Simulation summary

O₆Si₂Ti in C2/c, Nb on the Ti site; r2SCAN with HSE06 band edges; (0/+) CTL above the VBM: 4.39 eV; (0/+) CTL below the CBM: 0.83 eV
GeSi2As3 in C2/m, O on As's site, site 4i at 0.33 0 0.33; HSE06; (-/+) CTL above the VBM: 0.30 eV; (-/+) CTL below the CBM: 0.95 eV
Ag₂BeSe₄Sn in I4̄, F on the Se site; HSE06; (0/+) CTL above the VBM: 0.60 eV; (0/+) CTL below the CBM: 0.83 eV; (-/0) CTL above the VBM: 0.70 eV; (-/0) CTL below the CBM: 0.73 eV
S₂Sn in R3̄m, Nb on the Sn site, 6c site (0, 0, 0.44); DD-RSH-CAM; (-/0) CTL above the VBM: 2.06 eV; (-/0) CTL below the CBM: 0.59 eV
Ba2NH in R-3m, Fe on Ba's site; r2SCAN with HSE06 band edges; (3+/4+) CTL above the VBM: 0.94 eV; (3+/4+) CTL below the CBM: 1.05 eV
melt-quenched amorphous Si₀.₄₂₈₆N₀.₅₇₁₄, Se on the Si site, site-averaged; r2SCAN (remark: the same calculation in HSE06 failed its lab check in oxides; a learned potential made the glass); (+/2+) CTL above the VBM: -0.15 eV; (0/2+) CTL above the VBM: -0.09 eV
diamond-cubic Ge in Fd-3m, Te on Ge's site; DD-RSH-CAM (remark: further charges may be stable); (+/2+) CTL above the VBM: 0.47 eV; (+/2+) CTL below the CBM: 0.21 eV [experiment: Ge (Fd-3m): defect level below the conduction band = 0.3 eV (for Te, double donor, second ionization)]
DyNbO₄ in I4₁/a, W on the Nb site; HSE06 (remark: 4f levels left out); (-/0) CTL above the VBM: 4.77 eV; (-/0) CTL below the CBM: 0.69 eV
Bi₂O₆Se in Ccce, vanadium on the Bi site; r2SCAN with HSE06 band edges; (0/2+) CTL above the VBM: 1.22 eV; (0/2+) CTL below the CBM: 2.31 eV; (2-/0) CTL above the VBM: 2.10 eV; (2-/0) CTL below the CBM: 1.42 eV
ZnInGaO4 in R3m, Cr on Zn's site; HSE06 (remark: further charges may be stable); (2+/3+) CTL above the VBM: 0.36 eV; (2+/3+) CTL below the CBM: 2.67 eV; (+/2+) CTL above the VBM: 1.95 eV; (+/2+) CTL below the CBM: 1.08 eV
chalcopyrite CuBSe2 in I-42d, interstitial Cu; HSE06; (-/+) CTL above the VBM: 1.87 eV; (-/+) CTL below the CBM: 0.53 eV; (2-/-) CTL above the VBM: 2.34 eV; (2-/-) CTL below the CBM: 0.05 eV
amorphous LaAlO3, interstitial Cu, mean over sites; HSE06 (remark: this method failed its lab check; a learned potential made the glass); (2+/3+) CTL above the VBM: 0.62 eV
cubic O₃Sc₂ in Ia3̄, W interstitial; r2SCAN with HSE06 band edges (remark: further charges may be stable); (2+/3+) CTL above the VBM: 2.92 eV; (2+/3+) CTL below the CBM: 2.78 eV; (+/2+) CTL above the VBM: 3.09 eV; (+/2+) CTL below the CBM: 2.61 eV; (0/+) CTL above the VBM: 4.21 eV; (0/+) CTL below the CBM: 1.49 eV
4H-CSi, P on the C site, Wyck. 2a, frac. coords. 0 0 0.19; r2SCAN with HSE06 band edges (remark: further charges may be stable); (0/+) CTL above the VBM: 3.09 eV [experiment: CSi (4H, P63mc): defect level below the conduction band = 93 meV (for P, donor, deeper of two levels)]
ordered GeTe₀.₂₅Se₀.₇₅ in R3m, Se-on-Ge antisite defect, crystallographic site 9b, atomic coordinates (0.16, 0.84, 0.33); r2SCAN+rVV10 with HSE06 band edges (remark: further charges may be stable); (2-/0) CTL above the VBM: 0.03 eV; (2-/0) CTL below the CBM: 0.33 eV
NaO₈Ta₃ in Ibam, W on the Ta site, 8j, frac. coords. 0.24 0.26 0; HSE06; (-/0) CTL above the VBM: 4.00 eV; (-/0) CTL below the CBM: 0.23 eV